When Ba3SiO [Imma] is calculated with PET-OMAD-S (machine-learned potential), the highest Gamma-point phonon wavenumber of the calculated cell is 314.3 1/cm. When HgZn2STe2 [I-4m2] is calculated with DFT (r2SCAN), the highest Gamma-point phonon wavenumber of the calculated cell is 252.0 1/cm.